Computed values

Within DD-RSH-CAM, a Ta self-interstitial in wolframite-type GaTaO4 is found to have a transition level above valence band (0/-1) of 5.23 eV, a transition level below conduction band (0/-1) of 1.12 eV, a transition level above valence band (-1/-2) of 5.62 eV, a transition level below conduction band (-1/-2) of 0.73 eV, a transition level above valence band (-2/-3) of 5.87 eV and a transition level below conduction band (-2/-3) of 0.49 eV.